Computed values

* MgCdGe2As4 [I-4, no. 82], +2% [100] uniaxial strain, lateral dimensions fixed: DFT-HSE06 lowest zone-center optical phonon frequency (negative if imaginary) 61.67 cm^-1
* K2PdF6 [P-3m1]: DFT-r2SCAN lowest zone-center optical phonon frequency (negative if imaginary) 72.95 cm^-1, relative permittivity ε_r (electronic contribution, averaged over directions) 2.451, mean long-wavelength refractive index 1.565, refractive index difference n_e − n_o -0.050
* W2CuPt [Pmmm]: DFT-PBEsol lowest zone-center optical phonon frequency (negative if imaginary) 80.48 cm^-1
* Ge3Si2 [R-3m, no. 166], +1.5% (0001) biaxial strain: GFN1-xTB (tight binding) lowest zone-center optical phonon frequency (negative if imaginary) 45.34 cm^-1